DFT results

With r²SCAN, we obtain for SnCaS2 [P4/mmm] a formation energy of -1.4 eV per atom. Calculations on InIrHfMg [F-43m] with RPA@r²SCAN yield a formation energy of -0.4 eV per atom. With HSE06, we obtain for Sc4Te5Se [C2] a formation energy of -1.5 eV per atom. Calculations on TaNb2HfC4 [Pmmm] with r²SCAN yield a formation energy of -0.8 eV per atom. With LDA, we obtain for PbSi3Ge8 [P1] (remark: doubtful: it includes the strain energy of another functional's geometry) a formation energy of 0.1 eV per atom. Calculations on Cu5Co [Cmmm] with HSE06 yield a formation energy of 0.0 eV per atom. Calculations on In2SrBaN2 [Imma] with HSE06 yield a formation energy of -0.4 eV per atom. With r²SCAN, we obtain for Rb2CdO2 [Ibam] a formation energy of -1.2 eV per atom.